First-principles data

Ru4GeSi3 (space group R3, rhombohedral) by HSE06@PBE (remark: doubtful: the step to a band edge, which was taken from another method's bands, may not hold here) => theoretical Eg^dir 0.414 eV
Sc5GaN6 (space group C2/m), on the lattice of Sc5InN6 by PBE0+D3(BJ)-ATM => theoretical Eg^dir 2.549 eV
InGaSe2 (space group P3m1, trigonal), uniaxial strain ∥ [11-20]: +1.5% by rev-vdW-DF2 => theoretical Eg^dir 0.146 eV
sinoite (Si2N2O), uniaxial strain ∥ [100]: -1% by HSE06 => theoretical Eg^dir 6.526 eV